DFT results

Formula, Space group, Case, Functional, Work function [eV]
Ca3BiO6, R-3, "(11-20) surface, ending in O over Ca, O and Ca", r2SCAN, 5.6
Mg₂RhPt intermetallic, "Fm-3m, No. 225", "(111) face, terminated by a half layer of Rh, with Mg beneath", r2SCAN, 4.1
niobium chromium silicide (Nb₄CrSi₃), "I4/mcm, No. 140", "(110) face, Cr₂Si₂-terminated, with 2 Nb beneath", r2SCAN, 4.8
CoIn₂ intermetallic, "P-1, No. 2", "(010) face, In-terminated, with Co beneath", r2SCAN, 4.2
samarium manganese silicide (SmMnSi), "P4/nmm, No. 129", "(001) face, Sm-terminated, with Si beneath", r2SCAN, 2.6
TmCd₃ intermetallic, "Cmcm, No. 63", "(001) face, TmCd₃-terminated, with TmCd₃ beneath", r2SCAN, 3.9
platinum gallium phosphide (Pt₅GaP), "P4/mmm, No. 123", "(101) face, terminated by a half layer of Pt, with Pt and Pt beneath", r2SCAN, 5.0
scandium rhodium silicide (ScRhSi), "Pnma, No. 62", "(101) face, Sc₂Si-terminated, with Rh beneath", r2SCAN, 3.4
yttrium rhodium silicide (Y₃RhSi₃), "C2/m, No. 12", "(001) face, Si-terminated, with Y beneath", r2SCAN, 3.1
WMo3, Immm, "(101) surface, ending in Mo over Mo and W", r2SCAN, 3.8
titanium oxide (Ti₃O), "P-31c, No. 163", "(0001) face, terminated by a half layer of O, with 3 Ti beneath", r2SCAN, 4.2
yttrium aluminum antimonide (Y₅Al₂Sb), "I4/mcm, No. 140", "(001) face, terminated by 2 Y, with YAl₂ beneath", r2SCAN, 3.0
barium rhodium phosphide (BaRh₂P₂), "I4/mmm, No. 139", "(001) face, terminated by a half layer of Ba, with P beneath", r2SCAN, 1.6
niobium vanadium boride (NbV₂B₄), "Immm, No. 71", "(011) face, terminated by a half layer of Nb, with V beneath", r2SCAN, 3.8
MnPdGe, P-62m, "(11-21) surface, ending in 2 Ge over 2 Mn", r2SCAN, 4.6
rhodium ruthenium sulfide (RhRuS₄), "P2₁/c, No. 14", "(001) face, terminated by 2 S, with RhRu beneath", r2SCAN, 4.7
NdPtSn intermetallic, "P-62m, No. 189", "(0001) face, Pt₂Sn₃-terminated, with Nd₃Pt beneath", r2SCAN, 4.7
ordered Sn₀.₇₅Ge₀.₂₅, "P-4m2, No. 115", "(001) face, Sn-terminated, with Ge beneath", r2SCAN, 4.4
Sc₂CoAl₈ intermetallic, "P4/mmm, No. 123", "(001) face, ScAl-terminated, with 2 Al and Co beneath", r2SCAN, 4.0
Sr₈Al₇ intermetallic, "P2₁3, No. 198", "(111) face, terminated by 3 Al, with 3 Al and 3 Al beneath", r2SCAN, 3.6
ErPdSn intermetallic, "P-62m, No. 189", "(11-21) face, PdSn-terminated, with Er beneath", r2SCAN, 4.3
PrTi₂Al₂₀ intermetallic, "Fd-3m, No. 227", "(110) face, terminated by a half layer of TiAl, with 2 Al beneath", r2SCAN, 4.1
gadolinium iron boride (Gd₅Fe₂B₆), "R-3m, No. 166", "(01-12) face, Fe-terminated, with 2 B beneath", r2SCAN, 3.6
yttrium manganese silicide (YMn₂Si₂), "I4/mmm, No. 139", "(101) face, Mn-terminated, with Si beneath", r2SCAN, 4.1
titanium iron rhodium antimonide (Ti₂FeRhSb₂), "R3m, No. 160", "(10-11) face, terminated by a half layer of Rh, with Sb beneath", r2SCAN, 4.3
GdZnGa, P63/mmc, "(10-10) surface, ending in half a plane of Gd over ZnGa", r2SCAN, 2.7
HfMn₆Sn₆ intermetallic, "P6/mmm, No. 191", "(0001) face, terminated by 2 Sn, with Sn beneath", r2SCAN, 4.5
barium nickel phosphide (BaNi₉P₅), "P6₃/mmc, No. 194", "(0001) face, P-terminated, with 3 Ni beneath", r2SCAN, 5.0
β-TiFeH, "Pmma, No. 51", "(101) face, Fe-terminated, with Ti₂H beneath", r2SCAN, 4.0
lutetium palladium silicide (LuPd₂Si₂), "I4/mmm, No. 139", "(001) face, Si-terminated, with 2 Pd beneath", r2SCAN, 4.5
V₆PtGa intermetallic, "Pm-3, No. 200", "(110) face, terminated by 2 V, with PtGa beneath", r2SCAN, 3.6
chromium silicide (Cr₅Si₃), "I4/mcm, No. 140", "(101) face, Cr-terminated, with Si beneath", r2SCAN, 4.4